DFT results

| crystal | system | theory | remark | q_Bader(reacting Si) at the TS [e] |
|---|---|---|---|---|
| α-cristobalite SiO₂(101) with a single-silanol surface concentration of 4.9 × 10¹⁴ cm⁻² | reaction O-SiMe2(OMe)* + H2O → O-SiMe2(OH)* + MeOH (co-reactant's ligand exchange; following O-H* + SiMe2(OMe)2 → O-SiMe2(OMe)* + MeOH; the grafted Si is bonded to one O of the surface), calculated in a cell of 1.63 square nanometers | r2SCAN+rVV10 | charges from the smooth valence density | 3.03 |